Calculated properties

We ran ωB97X-D3(BJ) on the pre-reaction complex of the gas-phase oxidative addition Co(CH2CHCH2)(CO)2 + SiH2Cl2 → Co(CH2CHCH2)(SiH2Cl)Cl(CO)2 (spin-zero state) and found that its entropy at 298 K and 1 bar relative to the separated reactants is -185.4 J/(mol K), its Co-H distance (additional bond between the two reactants) is 1.50 Å, its Co-H Mayer bond order (additional bond between the two reactants) is 0.54 and its total Hirshfeld charge on the first reactant's atoms is 0.15 e. When the reactant complex of the gas-phase abstraction Mo(N(CH3)2)4 + OH → Mo(CH3NCH2)(N(CH3)2)3 + H2O (spin multiplicity 2) is calculated with ωB97X-D3(BJ), the entropy at 298 K and 1 bar relative to the separated reactants is -144.8 J/(mol K), the Mo-O distance (additional bond between the two reactants) is 2.00 Å, the Mo-O Mayer bond order (additional bond between the two reactants) is 1.02, the total Hirshfeld charge on the first reactant's atoms is 0.27 e and the net spin population on the first reactant's atoms is 0.93. We ran ωB97X-D3(BJ) on the reactant complex of the gas-phase abstraction Ta((CH3)3CN)(N(CH3)2)3 + H → Ta(CH3C(CH2)(CH3)N)(N(CH3)2)3 + H2 (spin multiplicity 2) and found that its entropy at 298 K and 1 bar relative to the separated reactants is -87.6 J/(mol K), its Ta-H distance (additional bond between the two reactants) is 1.81 Å, its Ta-H Mayer bond order (additional bond between the two reactants) is 0.98, its total Hirshfeld charge on the first reactant's atoms is 0.16 e and its net spin population on the first reactant's atoms is 1.00. When the complex formed between Si(CH3)3(OCH3) and HOSiH2OSiH2OH in the gas phase before they react to yield Si(CH3)3(OSiH2OSiH2OH) and CH3OH (singlet; second reactant: a molecular model of a pair of neighbouring silanols; surface modeled: silica) is calculated with ωB97X-D3(BJ), the entropy at 298 K and 1 bar relative to the separated reactants is -185.3 J/(mol K) and the total Hirshfeld charge on the first reactant's atoms is 0.18 e. When the reactant complex of the gas-phase ligand exchange TaI5 + Al(C2H5)3 → Ta(C2H5)I4 + Al(C2H5)2I (singlet) is calculated with ωB97X-D3(BJ), the entropy at 298 K and 1 bar relative to the separated reactants is -197.8 J/(mol K), the Ta-H distance (shorter additional bond between the two reactants) is 2.34 Å, the Ta-H Mayer bond order (shorter additional bond between the two reactants) is 0.12, the Ta-H distance (longer additional bond between the two reactants) is 2.35 Å, the Ta-H Mayer bond order (longer additional bond between the two reactants) is 0.12 and the total Hirshfeld charge on the first reactant's atoms is 0.18 e. We ran ωB97X-D3(BJ) on a ligand-transfer intermediate in the gas-phase reaction Rh(CH2CHCH2)3 + AlI3 → Rh(CH2CHCH2)2I + Al(CH2CHCH2)I2 (S = 0, new bonds formed and old bonds not yet broken) and found that its entropy at 298 K and 1 bar relative to the separated reactants is -188.0 J/(mol K) and its total Hirshfeld charge on the first reactant's atoms is 0.26 e. When an intermediate of the gas-phase reaction Al(CH3CH(CH3)O)(CH3)2 + HOSiH2OSiH2OH → Al(OSiH2OSiH2OH)(CH3CH(CH3)O)(CH3) + CH4 (singlet, whose only reacting bonds are the old H-O and the new Al-O and the new H-C; path: direct proton transfer from the second OH; second reactant: a molecular model of a pair of neighbouring silanols; surface modeled: silica) is calculated with ωB97X-D3(BJ), the entropy at 298 K and 1 bar relative to the separated reactants is -200.6 J/(mol K), the Al-O distance (additional bond between the two reactants) is 1.74 Å, the Al-O Mayer bond order (additional bond between the two reactants) is 0.97 and the total Hirshfeld charge on the first reactant's atoms is 0.06 e. When the reactant complex of the gas-phase protolysis Ru(EtCp)(dmpd) + HCl → Ru(EtCp)Cl + Hdmpd (singlet; Hdmpd: 2,4-dimethyl-1,3-pentadiene, dmpd: 2,4-dimethylpentadienyl) is calculated with ωB97X-D3(BJ), the entropy at 298 K and 1 bar relative to the separated reactants is -134.6 J/(mol K) and the total Hirshfeld charge on the first reactant's atoms is 0.08 e. When the reactant complex of the gas-phase oxidative addition Ru(PhEt) + HCl → RuH(PhEt)Cl (triplet; PhEt: ethylbenzene) is calculated with ωB97X-D3(BJ) (ωB97X-V for some structures), the entropy at 298 K and 1 bar relative to the separated reactants is -117.6 J/(mol K). We ran ωB97X-D3(BJ) on the reactant complex of the gas-phase insertion ScCl3 + SiCl2 → Sc(SiCl3)Cl2 (singlet) and found that its entropy at 298 K and 1 bar relative to the separated reactants is -162.0 J/(mol K), its Sc-Cl distance (additional bond between the two reactants) is 2.44 Å, its Sc-Cl Mayer bond order (additional bond between the two reactants) is 0.59 and its total Hirshfeld charge on the first reactant's atoms is -0.07 e. When the reactant complex of the gas-phase protolysis PtCl2(CO)2 + CH3CH(CH3)OH → Pt(CH3CH(CH3)O)Cl(CO)2 + HCl (singlet) is calculated with ωB97X-D3(BJ), the entropy at 298 K and 1 bar relative to the separated reactants is -155.2 J/(mol K) and the total Hirshfeld charge on the first reactant's atoms is 0.01 e. We ran ωB97X-D3(BJ) on the reactant complex of the gas-phase protolysis Pt(acac)2 + N2H4 → Pt(NH2NH)(acac) + Hacac (singlet; Hacac: acetylacetone (enol), acac: acetylacetonate) and found that its entropy at 298 K and 1 bar relative to the separated reactants is -128.6 J/(mol K) and its total Hirshfeld charge on the first reactant's atoms is 0.08 e. We ran ωB97X-D3(BJ) on an intermediate of the gas-phase silylation Pt(MeCp)(CH3)3 + SiH2Cl2 → Pt(SiHCl2)(MeCp)(CH3)2 + CH4 (singlet, whose only reacting bonds are the old Pt-C and the new Pt-Si) and found that its entropy at 298 K and 1 bar relative to the separated reactants is -193.7 J/(mol K), its Pt-H distance (additional bond between the two reactants) is 1.54 Å, its Pt-H Mayer bond order (additional bond between the two reactants) is 0.74, its C-Si distance (additional bond between the two reactants) is 2.13 Å, its C-Si Mayer bond order (additional bond between the two reactants) is 0.66 and its total Hirshfeld charge on the first reactant's atoms is 0.09 e. When the product complex for the gas-phase abstraction reaction TiI4 + SiCl3 → TiI3 + SiCl3I (spin multiplicity 2) is calculated with ωB97X-D3(BJ), the entropy at 298 K and 1 bar relative to the separated reactants is -151.2 J/(mol K), the total Hirshfeld charge on the first reactant's atoms is -0.16 e and the net spin population on the first reactant's atoms is 0.99. We ran ωB97X-D3(BJ) on the reactant complex of the gas-phase ligand exchange Ir(acac)(CO)2 + Al(C2H5)3 → Ir(C2H5)(CO)2 + Al(C2H5)2(acac) (singlet; acac: acetylacetonate) and found that its entropy at 298 K and 1 bar relative to the separated reactants is -199.8 J/(mol K) and its total Hirshfeld charge on the first reactant's atoms is 0.34 e. We ran ωB97X-D3(BJ) on the product complex that precedes separation into Mo(NH2)Cl4 and SiCl(NH2)3 in the vapor-phase MoCl5 + Si(NH2)4 reaction (doublet; second reactant: a molecular model of an amino group; surface modeled: silicon nitride) and found that its entropy at 298 K and 1 bar relative to the separated reactants is -178.8 J/(mol K), its Mo-N distance (additional bond between the two reactants) is 2.29 Å, its Mo-N Mayer bond order (additional bond between the two reactants) is 0.47, its total Hirshfeld charge on the first reactant's atoms is -0.28 e and its net spin population on the first reactant's atoms is 1.03. When the product complex of the gas-phase ligand exchange Cu(dmap)2 + AlH3 → CuH(dmap) + AlH2(dmap) (doublet; dmap: 1-dimethylamino-2-propoxide) is calculated with ωB97X-D3(BJ), the entropy at 298 K and 1 bar relative to the separated reactants is -164.0 J/(mol K), the Cu-Al distance (additional bond between the two reactants) is 2.60 Å, the Cu-Al Mayer bond order (additional bond between the two reactants) is 0.21, the Cu-H distance (additional bond between the two reactants) is 1.68 Å, the Cu-H Mayer bond order (additional bond between the two reactants) is 0.47 and the O-Al distance (additional bond between the two reactants) is 1.85 Å. We ran ωB97X-D3(BJ) on the precomplex for the vapor-phase addition of MoO2Br2 to cyclic NHSiH2NHSiH2 forming MoO2(NHSiH2NHSiH2Br)Br (singlet; second reactant: a molecular model of a silazane ring of two Si; surface modeled: silicon nitride) (remark: a structure keeps a stray imaginary mode) and found that its entropy at 298 K and 1 bar relative to the separated reactants is -175.4 J/(mol K). When the reactant complex of the gas-phase reaction Hf(CH3)2Cp2 + Si(OH)(OSiH3)3 → Hf(OSi(OSiH3)3)(CH3)Cp2 + CH4 (singlet; second reactant: a molecular model of a lone silanol; surface modeled: silica) is calculated with ωB97X-D3(BJ), the entropy at 298 K and 1 bar relative to the separated reactants is -199.4 J/(mol K) and the total Hirshfeld charge on the first reactant's atoms is 0.05 e. We ran ωB97X-D3(BJ) on the entrance-channel complex of the gas-phase MoOCl4 + CH3OH → MoO(CH3O)Cl3 + HCl protolysis (spin-zero state) and found that its entropy at 298 K and 1 bar relative to the separated reactants is -146.5 J/(mol K) and its total Hirshfeld charge on the first reactant's atoms is -0.13 e. When the product complex (PC) for the ligand exchange WOF4(g) + Al(CH3)3(g) → WO(CH3)F3(g) + Al(CH3)2F(g) (spin-zero state) is calculated with ωB97X-D3(BJ) (ωB97X-V for some structures), the entropy at 298 K and 1 bar relative to the separated reactants is -172.6 J/(mol K). When the entrance-channel complex of the gas-phase PtCl2(CO)2 + HCOOH → Pt(HCOO)Cl(CO)2 + HCl protolysis (spin-zero state) is calculated with ωB97X-D3(BJ), the entropy at 298 K and 1 bar relative to the separated reactants is -142.5 J/(mol K) and the total Hirshfeld charge on the first reactant's atoms is 0.05 e. We ran ωB97X-D3(BJ) on an intermediate of the gas-phase reaction Al(CH3CH(CH3)O)(CH3)2 + Si(OH)(OSiH3)3 → Al(CH3)2(OH) + Si(OSiH3)3(OCH(CH3)2) (singlet, with both the old and the new bonds; second reactant: a molecular model of a lone silanol; surface modeled: silica) and found that its entropy at 298 K and 1 bar relative to the separated reactants is -273.2 J/(mol K) and its total Hirshfeld charge on the first reactant's atoms is 0.14 e. We ran ωB97X-D3(BJ) on the reactant complex of the gas-phase ligand exchange Ru(C2H5)Cp(CO)2 + AlH3 → RuH(C2H5)(CO)2 + AlH2Cp (spin-zero state) and found that its entropy at 298 K and 1 bar relative to the separated reactants is -156.0 J/(mol K), its Ru-Al distance (additional bond between the two reactants) is 2.83 Å, its Ru-Al Mayer bond order (additional bond between the two reactants) is 0.27 and its total Hirshfeld charge on the first reactant's atoms is 0.35 e.